{"formula": "ordered PdTeSe₀.₅S₀.₅", "sg": "Pm", "xc": "r2SCAN+rVV10", "electronic DOS in a window of about ±0.4 eV centered on the Fermi energy [states/eV per atom]": 0.392}
{"formula": "TiNbN2", "sg": "I41/amd", "case": "S substituting for N, 25% S", "xc": "PBEsol", "electronic DOS in a window of about ±0.4 eV centered on the Fermi energy [states/eV per atom]": 0.454}
{"formula": "Hf₂TiMoSi₄", "sg": "Pm", "xc": "TPSS", "electronic DOS in a window of about ±0.4 eV centered on the Fermi energy [states/eV per atom]": 0.541}
{"formula": "Ge3C", "sg": "P-4m2", "xc": "PBE", "electronic DOS in a window of about ±0.4 eV centered on the Fermi energy [states/eV per atom]": 0.138, "maximum zone-centre vibrational frequency of the computational cell [cm-1]": 527.2, "alloy formation energy referenced to the Fd-3m phases of germanium and carbon [meV per atom]": 534.0}
{"formula": "TaNbVCN₂", "sg": "Pm", "xc": "PBE", "electronic DOS in a window of about ±0.4 eV centered on the Fermi energy [states/eV per atom]": 0.296}
{"formula": "CsCl-type MgAg", "xc": "PBE", "remark": "doubtful: the average over energy may be far from the value at the Fermi level itself, and can even change the other way", "electronic DOS in a window of about ±0.4 eV centered on the Fermi energy [states/eV per atom]": 0.292}
{"formula": "Sr₂ZrRuO₆", "sg": "I4/m", "xc": "r2SCAN", "electronic DOS in a window of about ±0.4 eV centered on the Fermi energy [states/eV per atom]": 0.255, "spin polarization near the Fermi level [%]": -99.71, "max. atomic spin moment ms [μB]": 1.462}
{"formula": "HfVSi₄", "sg": "Pm", "xc": "PBEsol", "electronic DOS in a window of about ±0.4 eV centered on the Fermi energy [states/eV per atom]": 0.550}
{"formula": "SbTe₂I", "sg": "Pmma", "case": "neutral Va(Sb), 32 atoms per supercell", "xc": "r2SCAN", "electronic DOS in a window of about ±0.4 eV centered on the Fermi energy [states/eV per atom]": 0.406}
{"formula": "VTaC₂", "sg": "R-3m", "xc": "PBEsol", "electronic DOS in a window of about ±0.4 eV centered on the Fermi energy [states/eV per atom]": 0.417}
{"formula": "eta2-AlCu", "case": "Sn(Al) (next to 6 Al and 6 Cu), with 20% tin", "xc": "PBE+D3(BJ)", "electronic DOS in a window of about ±0.4 eV centered on the Fermi energy [states/eV per atom]": 0.250}
{"formula": "TaHfC₂", "sg": "P-6m2", "case": "neutral Va(C) (next to 2 Hf and 3 Ta), 32 atoms per supercell", "xc": "optB88-vdW", "electronic DOS in a window of about ±0.4 eV centered on the Fermi energy [states/eV per atom]": 0.344}